Calculated properties

Ta11W3Pt2S2 (P4mm) / r2SCAN+rVV10 / crystal density 16.42 g/cm^3 / energy above the lowest-energy combination of other phases 67 meV atom⁻¹ / cohesive energy of the solid 7.94 eV atom⁻¹ / density of states at the Fermi level 0.65 per eV per atom
MnNi2Zn (Fm-3m) / r²SCAN / crystal density 8.30 g/cm^3 / energy above the lowest-energy combination of other phases -7 meV atom⁻¹ / cohesive energy of the solid 3.78 eV atom⁻¹ / density of states at the Fermi level 0.25 per eV per atom
Au2 Gd1 Ge2 La1 (P3m1) / r²SCAN / crystal density 10.20 g/cm^3 / cohesive energy of the solid 4.69 eV atom⁻¹ / density of states at the Fermi level 0.157 per eV per atom
Al8 Fe4 Na1 (I4/mmm) / r²SCAN / crystal density 4.03 g/cm^3 / cohesive energy of the solid 3.92 eV atom⁻¹ / density of states at the Fermi level 0.445 per eV per atom
Ag1 Ba2 O6 W1 (C2/m) / r²SCAN / crystal density 7.53 g/cm^3 / energy above the lowest-energy combination of other phases 42 meV atom⁻¹ / cohesive energy of the solid 5.55 eV atom⁻¹
Br4 Cu1 Mn1 (P2/m) / r2SCAN+U / crystal density 4.55 g/cm^3 / energy above the lowest-energy combination of other phases 58 meV atom⁻¹ / density of states at the Fermi level 0.36 per eV per atom
BaCu2Sb2 (I4/mmm) / r²SCAN / crystal density 7.10 g/cm^3 / energy above the lowest-energy combination of other phases 6 meV atom⁻¹ / cohesive energy of the solid 3.52 eV atom⁻¹ / density of states at the Fermi level 0.23 per eV per atom
B2 Ge1 Mo2 (Cmcm) / r²SCAN / crystal density 7.88 g/cm^3 / energy above the lowest-energy combination of other phases 140 meV atom⁻¹ / cohesive energy of the solid 5.78 eV atom⁻¹ / density of states at the Fermi level 0.30 per eV per atom